optB88-vdW run on In4GaP5(100) slab (No. 44), 6.1-Å-thick slab (remark: doubtful: it includes the strain energy of another functional's geometry) finished: E_surf = 0.82 J/m^2
GGA-PBEsol run on FeCoB(010) slab (No. 46), 7.5-Å-thick slab finished: average nearest-neighbor distance ⟨dNN⟩ = 2.020 Å, vertical distance between the film's topmost and bottommost nuclei = 6.476 Å, minimum nearest-neighbour distance = 1.844 Å
DFT-LDA run on VSb2 (I4/mcm), (101) surface, 6.3 Å film finished: WF = 4.67 eV
r2SCAN+D3(BJ) run on MgZnO2 (No. 115), aluminum dopant on a zinc site (Al_{Zn}), substitution level 1/8 (remark: doubtful) finished: ΔE_sub = -2.32 eV
PET-OMAD-S (machine-learned potential) run on TaNbC2(10-10) slab (No. 166), 3.7-Å-thick slab finished: E_surf = 2.96 J/m^2
GGA-PBEsol run on TaNbN2 (No. 25), oxygen dopant on a nitrogen site (O_{N}) (next to 2 Nb and 4 Ta), 25% O doping (remark: doubtful) finished: N(E) within ~0.4 eV of EF = 0.322 states/eV per atom
vdW-DF-C09 run on NiSb2Te4 (R-3m) finished: N(E) within ~0.2 eV of EF = 0.691 states/eV per atom
DFT-LDA run on Bi6Te6Se2S, sheet finished: electron affinity = 4.92 eV
optB88-vdW run on Fe5Ni3 (C222), Zn substituting for Fe (site 3 of 4), under +2% of biaxial strain in the (001) plane ({110} on the underlying cubic axes), 10% Zn finished: N(E) within ~0.4 eV of EF = 0.948 states/eV per atom, spin polarization near EF = -45.55 %, total spin magnetic moment of the cell = 26.22 μB, largest local spin magnetic moment μ_spin = 2.538 μB
HSE06@PBE run on β-germanium(IV) nitride(0001) slab (No. 176), 7.8-Å-thick slab finished: E_vac − E_VBM = 6.80 eV
r²SCAN run on Li4Na2HgPb (No. 123), neutral sodium on the lead site (Na_{Pb}), 32-site supercell finished: N(E) within ~0.4 eV of EF = 0.368 states/eV per atom
PW91 run on ScGa2AlN4 (No. 111), silicon dopant on an aluminum site (Si_{Al}), substitution level 1/4 (remark: doubtful: it includes the strain energy of another functional's geometry) finished: ΔE_sub = 1.82 eV